DFT results

## CaCd2 (Imma)
r²SCAN results
electrons per atom (filled shells, Cd 4d): 10
band centre from the Fermi level (filled shells, Cd 4d): -9.05 eV

## Zr5Mn4Ga (Pmmm)
r²SCAN results
electrons per atom (filled shells, Zr 4d): 3.3
band centre from the Fermi level (filled shells, Zr 4d): -1.54 eV
electrons per atom (filled shells, Mn 3d): 5.6
band centre from the Fermi level (filled shells, Mn 3d): -2.43 eV
electrons per atom (filled shells, Ga 4s): 1.2
band centre from the Fermi level (filled shells, Ga 4s): -6.66 eV